First-principles data

When an O atom (bonded to 3 In; 3.06 Å from the defect) at an O vacancy (charge 0; the missing O was bonded to 3 In and 1 Ga; nearest metals Ga at 1.6 Å, In at 1.9 Å, In at 2.4 Å, In at 2.4 Å and Ga at 3.5 Å) in amorphous In-Ga-Zn oxide (In:Ga:Zn = 2:1:2) is calculated with HSE06 on r²SCAN geometries (remark: such values missed their lab check; a learned potential made the glass), the C_Q (e²qQ/h) of ¹⁷O is 5.84 MHz.